Calculated properties

| formula | symmetry | system | theory | remark | result |
|---|---|---|---|---|---|
| hexagonal Sr$_2$NiCuP$_2$(11$\bar{2}$0) surface | #187 | 4.0 Å film | GGA-PBEsol | - | average DOS within approximately ±0.2 eV of the Fermi level 0.729 states/eV per atom |
| trigonal AlNbCN(11$\bar{2}$0) surface | #156 | 6.4 Å film | r²SCAN | - | mean NN distance 1.917 Å; film thickness (nucleus to nucleus) 5.034 Å; shortest interatomic distance d$_{min}$ 1.827 Å |
| tetragonal LaGaAl$_3$(100) surface | #107 | 8.5 Å film | BEEF-vdW | - | average DOS within approximately ±0.2 eV of the Fermi level 0.485 states/eV per atom |
| Y2Co3Ge | P63/mmc | - | r2SCAN+rVV10 | - | average DOS within approximately ±0.4 eV of the Fermi level 1.115 states/eV per atom |
| rhombohedral BaOsF$_6$(11$\bar{2}$0) surface | #166 | 11.3 Å film | GGA-PBEsol | - | workfunction 5.2 eV |
| trigonal Hf$_9$Zr$_{13}$Ta$_2$N$_{24}$ | #143 | far pair | r2SCAN+SOC | doubtful: it includes the strain energy of another functional's geometry | pair interaction energy (negative = attractive) -0.042 eV |
| AcBr2I | Cmcm | (100) surface, 9.6 Å film | GGA-PBEsol | - | ionization energy 5.9 eV |
| tetragonal TaMo$_2$CrN$_2$ | #99 | S-on-N substitution (next to 4 Cr, 1 Mo and 1 Ta), 1 in 8 | r2SCAN+rVV10 | - | average DOS within approximately ±0.4 eV of the Fermi level 0.377 states/eV per atom; electron spin polarization in an energy window around E$_F$ 17.30 %; total spin moment per cell 9.029 Bohr magnetons; maximum local spin moment 2.505 Bohr magnetons |
| monoclinic Te$_4$BiAs$_3$Cl$_4$ | #8 | - | PET-MAD-S 1.6+D3(BJ) (machine-learned potential) | - | volume per atom 28 A^3/atom |
| monoclinic Hf$_2$ZrScAl$_6$ | #5 | - | PET-OMat-S (machine-learned potential) | - | volume per atom 19 A^3/atom |
| cubic Rh$_2$ZnGe(110) surface | #225 | 6.3 Å film | GGA-PBEsol | - | surface energy 1.5 J/m2 |
| Nb2W2S5Se3 | P1 | Te substituting for Se (site 3 of 3), 1 in 6 | r2SCAN+SOC | doubtful: it includes the strain energy of another functional's geometry | energy of substitution 0.8 eV |
| tetragonal WSi(001) surface | #129 | 11.2 Å film | HSE | - | workfunction 4.2 eV |
| tetragonal MnN | #139 | B-on-N substitution, 1 in 16 | sX-LDA | doubtful: the k-mesh, or the interpolation on it, may be too coarse | total spin moment per cell 1.417 Bohr magnetons |
| In2Ga2STe3 | R3m | (11-20) surface, 4.1 Å film | HISS | doubtful: it includes the strain energy of another functional's geometry | surface energy 0.0 J/m2 |
| trigonal Ag$_2$Cu | #164 | Pb-on-Ag substitution (site 2 of 3), 1 in 24 | r²SCAN | doubtful | energy of substitution 0.6 eV |